Computed values

When the reaction Hf-O + H2 → Hf-H + H-O of one molecule with one Hf-O bond in HfO₂ glass (one typical bond, r = 2.2 Å, θ(Hf–O–Hf) = 103°/144° to it, nearest neighbors of attacked Hf: 8 O, of leaving O: 3 Hf) is calculated with transition-state theory on r2SCAN+rVV10 (remark: not checked against measurements; a learned potential made the glass; other bonds change too; includes the molecule's move from another atom, where it may react more easily; rough, as the saddle's unstable mode wasn't resolved; the attacked bond doesn't fully break; a higher saddle may lie on the way; no tunnelling or back reaction), the log10 of the pre-exponential factor in s⁻¹ at 25 °C, including the zero-point contribution is 12.1, the log10 of the pre-exponential factor in s⁻¹ at 400 °C, including the zero-point contribution is 11.9 and the log10 of the pre-exponential factor in s⁻¹ at 900 °C, including the zero-point contribution is 11.7.

We ran optB88-vdW//rev-vdW-DF2 on CHC(CF₃)O* + O* → CC(CF₃)O* + OH* on Ru(0001) (remark: not checked against measurements) and found that its energy change of the surface reaction, each species adsorbed on its own is 0.58 eV.

We ran PBEsol on r2SCAN+rVV10 geometries on a short-circuited Mo(110)/HfO₂(001)/Mo(110) capacitor with a monoclinic (P21/c) film (8 cation planes thick, clamped to the polar phase's lattice, twofold axis a along the polar phase's long axis, bcc Mo strained to fit the film, abrupt single-domain model) (remark: the same calculation in HSE06 missed its lab check) and found that its Schottky barrier for electrons, averaged over the two electrodes is 1.08 eV and its mean Schottky barrier for holes at the two interfaces is 2.96 eV.

We ran r2SCAN on an O atom (bonded to 2 Ga and 1 Zn; 2.91 Å from the defect) at an O vacancy holding one H (charge -1; as H on metal; the missing O was bonded to 2 In and 1 Zn; nearest metals In at 2.1 Å, In at 2.1 Å, Zn at 2.2 Å, Zn at 2.7 Å and Zn at 3.6 Å) in amorphous InGaZnO4 of low density (4.75 g/cm³) (remark: such values missed their lab check; a learned potential made the glass; metals trap two of the electrons, and in HSE06 such forms are almost never as stable as charge +1) and found that its ¹⁷O quadrupolar coupling constant C_Q is -4.09 MHz and its η (EFG) is 0.66.

When the transition state of the gas-phase reaction MoH2Cp2 + B(OH)(OSiH3)2 → MoH(OB(OSiH3)2)Cp2 + H2 (singlet path; second reactant: a molecular model of boron's hydroxyl; surface modeled: silica) is calculated with ωB97X-D3(BJ), the unsigned imaginary frequency νi is 578 cm^-1, the additional inter-reactant Mo–H bond distance is 2.37 Å, the Mayer bond order (MBO) of the additional Mo–H bond linking the reactants is 0.20 and the net Hirshfeld charge on the first reactant moiety is 0.61 e.

When an O atom (bonded to 2 In and 2 Zn at 1.92 to 2.36 Å) in amorphous indium-zinc oxide (1:1 In:Zn) (quenched, defect-free, sample ID 1) is calculated with r2SCAN with semicore states (remark: such values missed their lab check; a learned potential made the glass), the ¹⁷O quadrupolar coupling constant C_Q is 2.72 MHz.

We ran LAK on TiPdGe [Pnma] (r²SCAN meta-GGA geometry, axes labelled c, a, b from longest to shortest) (remark: its Fermi surface is small, so slight doping could change this greatly) and found that its Sharvin conductance per unit area through the (001) plane is 0.0442 ×10¹⁵ S/m², its Sharvin conductance per unit area through the (100) plane is 0.0398 ×10¹⁵ S/m², its Sharvin conductance per unit area through the (010) plane is 0.0524 ×10¹⁵ S/m², its Sharvin conductance per unit area through the (110) plane is 0.0505 ×10¹⁵ S/m², its Sharvin conductance per unit area through the (101) plane is 0.0413 ×10¹⁵ S/m² and its Sharvin conductance per unit area through the (011) plane is 0.0509 ×10¹⁵ S/m².

When CO₂* dissociation to CO* + O* on C/Mo(110) with 5.3 C atoms/nm² (1.12 nm² surface supercell) is calculated with harmonic transition-state theory on rev-vdW-DF2 (remark: this method missed its lab check on clean surfaces' barriers; the surface itself rearranges; the layer has a lower arrangement that the search missed), the 200 °C forward rate constant, log10(k/s⁻¹) is 7.9, the 300 °C forward rate constant, log10(k/s⁻¹) is 8.8 and the 400 °C forward rate constant, log10(k/s⁻¹) is 9.5.

When a Ga atom (bonded to 4 O; 3.54 Å from the defect) at an O vacancy holding one H (charge +1; as H on metal; the missing O was bonded to 3 Ga; nearest metals Ga at 1.7 Å, Ga at 2.7 Å, Zn at 3.2 Å, Ga at 3.3 Å and Zn at 3.5 Å) in amorphous In-Ga-Zn oxide (In:Ga:Zn = 1:2:1) is calculated with r2SCAN (remark: not checked against measurements; a learned potential made the glass; without the cell's charged background, about 0.2 eV higher per unit of positive charge; with the core hole its sign may differ), the ΔEB(Ga 1s, initial state) with respect to the pristine-film Ga average is -0.07 eV and the defect-induced initial-state shift in the Ga 1s binding energy of the same atom is 0.20 eV.

We ran HSE06 ΔSCF on r2SCAN+rVV10 geometries on a C atom (in CO; bonded to O, and to N and Si of the surface) of reacted CO (inserted into a surface Si-N bond) on amorphous Si₃N₄ with NH₂ and NH surface densities of 4.3 and 4.3 nm⁻², respectively (surface coverage 0.86 nm⁻²) (remark: not checked against measurements; one small patch, and a learned potential made the glass; the surface is metastable, as it has a lower form; other products may be lower; less sure, as electrons probably drifted into a level that the hole pulls down) and found that its C 1s core-level shift with respect to O-bound C in gaseous CO is -5.72 eV.

When the reaction [C4H7O]* + Hf(NMe2)4 → NMe2* + [C4H7O]Hf(NMe2)3* (Hf(NMe2)4 = tetrakis(dimethylamido)hafnium) at a full inhibitor layer of butanal (bound by butanal → C4H7O* + ½ H2; 5.6 per nm²), less one molecule per cell, on bare TiN(100) (1.78 nm² cell, gas at 10 Pa) is calculated with transition-state theory on optB88-vdW//r2SCAN+rVV10 (remark: not checked against measurements; an unconfirmed saddle; the product can fall back, so it assumes a further step that takes 1 s; with estimated vibrations), the lg(r_net / s⁻¹) per site, competing pathways excluded, T = 150 °C is -27.3, the lg(r_net / s⁻¹) per site, competing pathways excluded, T = 250 °C is -26.1 and the lg(r_net / s⁻¹) per site, competing pathways excluded, T = 350 °C is -25.3.

When Cu(acac)2 adsorbed on α-cristobalite SiO2(101) with 4.9 single silanols per nm² (adsorbed as the whole molecule, 0.61 per square nanometre) is calculated with r2SCAN+rVV10 (remark: this method missed its lab check), the adsorption energy (negative if bound) is -1.62 eV.